Calculated properties

F6LiRbSi (F-43m) by r2SCAN meta-GGA → calculated band-gap energy 8.6 eV
BeNi (Pm-3m), no spin by r2SCAN meta-GGA → D_calc 6.48 g/cm³, cohesive energy E_c 4.69 eV per atom, D(E_F) 0.53 per eV per atom; vs experiment: BeNi (Pm-3m): density = 6.252 g/cm³ (X-ray density)
Au3V (P4/mmm) by DFT-LDA → largest atom-resolved magnetic moment 0.93 μB, μ_0M 0.00 T, abs(P(E_F)) 0.0 %, E(lowest non-FM order) − E(FM) -11 meV per magnetic atom
BeCo2Ni2 (I4/mmm) by r2SCAN meta-GGA → average volume per atom 10 A^3/atom